ωB97M-V/SMD//B3LYP-D4 predicts that the first intermediate in the aqueous cleavage of the Si-Si bond of Si(OH)-Si at a corner of a ten-atom cage cut from silicon and capped with H, as on a (111) face (a cluster model of silicon) by NH2O⁻ (3 further explicit waters, etchant at 1 mol/L, associative path; at this point: adduct) has a Si-Si Wiberg bond order (bond to the leaving group) of 0.73, an intrinsic atomic orbital charge on the central Si of 0.76 e and an intrinsic atomic orbital charge on the leaving Si of 0.04 e.
ωB97M-V/SMD//B3LYP-D4 gives the second transition state in the aqueous oxidation of the Si-Si bond of SiH(OH)2-SiH3 (a cluster model of silicon) by ClO⁻ (3 further explicit waters, etchant at 1 mol/L, multistep oxidation; at this point: Si-O forms, Si-Si breaks and O-Cl breaks) a Si-Si Wiberg bond order (bond to the leaving group) of 0.71, an intrinsic atomic orbital charge on the central Si of 1.32 e and an intrinsic atomic orbital charge on the leaving Si of 0.30 e.
ωB97M-V/SMD//B3LYP-D4 predicts that the second transition state in the aqueous cleavage of the Si-Si bond of SiF3-Si(GeH3)3 (a cluster model of SiGe) by OH⁻ (3 further explicit waters, etchant at 1 mol/L, associative path; at this point: Si-O forms) has a Si-Si Wiberg bond order (bond to the leaving group) of 0.79, an intrinsic atomic orbital charge on the central Si of 1.68 e, an intrinsic atomic orbital charge on the leaving Si of -0.10 e and a Si-O Wiberg bond order (forming bond) of 0.20.
ωB97M-V/SMD//B3LYP-D4 predicts that the first transition state in the aqueous cleavage of the Si-Si bond of Si(OH)F-Si on an edge of a ten-atom cage cut from silicon and capped with H, as on a (100) face (a cluster model of silicon) by F⁻ with NH4⁺ (3 further explicit waters, etchant at 1 mol/L, its parts already together, associative path; at this point: Si-F forms) has a Si-Si Wiberg bond order (bond to the leaving group) of 0.90, an intrinsic atomic orbital charge on the central Si of 1.18 e, an intrinsic atomic orbital charge on the leaving Si of -0.03 e and a Si-F Wiberg bond order (forming bond) of 0.19.
ωB97M-V/SMD//B3LYP-D4 gives the second intermediate in the aqueous oxidation of the Si-Si bond of Si(OH)3-SiH2CH3 (a cluster model of carbon-doped silicon) by peracetic acid (3 further explicit waters, etchant at 1 mol/L, multistep oxidation; at this point: adduct) a Si-Si Wiberg bond order (bond to the leaving group) of 0.85, an intrinsic atomic orbital charge on the central Si of 1.49 e and an intrinsic atomic orbital charge on the leaving Si of 0.53 e.
ωB97M-V/SMD//B3LYP-D4 gives the first transition state in the aqueous oxidation of the Si-Si bond of SiF3-SiH3 (a cluster model of silicon) by H2O2 with HF (3 further explicit waters, etchant at 1 mol/L, its parts already together, multistep oxidation; at this point: Si-O forms and 2 H transfers) a Si-Si Wiberg bond order (bond to the leaving group) of 0.91, an intrinsic atomic orbital charge on the central Si of 1.64 e, an intrinsic atomic orbital charge on the leaving Si of 0.32 e and a Si-O Wiberg bond order (forming bond) of 0.38.
ωB97M-V/SMD//B3LYP-D4 gives the first intermediate in the aqueous oxidation of the Si-Si bond of Si(SiH3)F2-SiH3 (a cluster model of silicon) by HO2⁻ (1 further explicit water, etchant at 1 mol/L, multistep oxidation; at this point: adduct) a Si-Si Wiberg bond order (bond to the leaving group) of 0.93, an intrinsic atomic orbital charge on the central Si of 1.15 e, an intrinsic atomic orbital charge on the leaving Si of 0.34 e and a Si-O Wiberg bond order (new bond) of 0.27.
ωB97M-V/SMD//B3LYP-D4 predicts that the second transition state in the aqueous oxidation of the Si-Si bond of Si(OH)F-Si on an edge of a ten-atom cage cut from silicon and capped with H, as on a (100) face (a cluster model of silicon) by H2O2 with NH3 (3 further explicit waters, etchant at 1 mol/L, its parts already together, multistep oxidation; at this point: Si-O forms, Si-Si breaks, O-O breaks and H transfer) has a Si-Si Wiberg bond order (bond to the leaving group) of 0.64, an intrinsic atomic orbital charge on the central Si of 1.30 e and an intrinsic atomic orbital charge on the leaving Si of -0.05 e.
ωB97M-V/SMD//B3LYP-D4 predicts that TS2 for aqueous cleavage of the Si-Si bond of SiH(SiH3)2-SiH3 (silicon cluster model) by OH⁻ (2 further explicit waters, etchant at 1 mol/L, associative path; at this point: Si-Si breaks) has a Si-Si Wiberg bond order (bond to the leaving group) of 0.47, an intrinsic atomic orbital charge on the central Si of 0.57 e and an intrinsic atomic orbital charge on the leaving Si of -0.05 e.
ωB97M-V/SMD//B3LYP-D4 gives the second transition state in the aqueous oxidation of the Si-Si bond of SiHF2-SiH3 (a cluster model of silicon) by H2O2 with HF (3 further explicit waters, etchant at 1 mol/L, its parts already together, multistep oxidation; at this point: 2 Si-O bonds form, Si-Si breaks and O-O breaks) a Si-Si Wiberg bond order (bond to the leaving group) of 0.74, an intrinsic atomic orbital charge on the central Si of 1.40 e, an intrinsic atomic orbital charge on the leaving Si of 0.33 e and a Si-O Wiberg bond order (forming bond) of 0.04.
ωB97M-V/SMD//B3LYP-D4 gives the first intermediate in the aqueous cleavage of the Si-Si bond of Si(NH2)3-SiH3 (a cluster model of silicon-rich nitride) by HF2⁻ (3 further explicit waters, etchant at 1 mol/L, associative path; at this point: adduct) a Si-Si Wiberg bond order (bond to the leaving group) of 0.88, an intrinsic atomic orbital charge on the central Si of 1.44 e, an intrinsic atomic orbital charge on the leaving Si of 0.27 e and a Si-F Wiberg bond order (new bond) of 0.46.
ωB97M-V/SMD//B3LYP-D4 predicts that TS1 for aqueous H2O2 oxidation of the Si-Si bond in the silicon cluster Si(SiH3)2(OH)-SiH3 (4 further explicit waters, etchant at 1 mol/L, multistep oxidation; at this point: Si-O forms and H transfer) has a Si-Si Wiberg bond order (bond to the leaving group) of 0.91, an intrinsic atomic orbital charge on the central Si of 0.65 e, an intrinsic atomic orbital charge on the leaving Si of 0.31 e and a Si-O Wiberg bond order (forming bond) of 0.30.